Calculated properties

- scandium aluminate (ScAlO3) in Cm, under uniaxial strain of -2.4% in the [100] direction, other dimensions fixed: LDA (remark: doubtful: the differences between the cells may be largely numerical noise or rounding) reciprocal of the direction-averaged inverse hole effective mass 1.555 m₀
- ordered ZnGa0.5Al1.5O4 in Cm, under biaxial strain of +2.4% in the (100) plane, other dimensions fixed: LDA (remark: doubtful) reciprocal of the direction-averaged inverse hole effective mass 1.600 m₀
- Cd6STe5 in Cm: PBE reciprocal of the direction-averaged inverse hole effective mass 0.156 m₀
- Sn3Ge3N8 in Pm: LDA (remark: doubtful) reciprocal of the direction-averaged inverse hole effective mass 2.371 m₀